* monoclinic Zn$_4$Cd$_2$MgO$_7$ in Cm, no. 8, point defect $\mathrm{Zn_{Cd}}^{0}$ (site 1 of 2), 42-site supercell, all Δμ = 0 relative to the elemental phases: HSE06 (remark: doubtful: it includes the strain energy of another functional's geometry) formation energy -0.9 eV
* rhombohedral Bi$_3$GaAg$_3$S$_8$ in R-3m, no. 166, point defect $\mathrm{Ga_{Ag}}^{0}$, 30-site supercell, all Δμ = 0 relative to the elemental phases: HSE06 (remark: doubtful: it includes the strain energy of another functional's geometry) formation energy -1.7 eV
* UPS in P4/nmm, neutral P-on-S antisite, 24-atom cell, from the pure elements: HSE06 (remark: doubtful: it includes the strain energy of another functional's geometry) formation energy 1.3 eV
* Y2Sc4InN7 in Imm2, neutral N vacancy (site 2 of 7), 28-atom cell, from the pure elements: r2SCAN+SOC (remark: doubtful: it includes the strain energy of another functional's geometry) formation energy 2.7 eV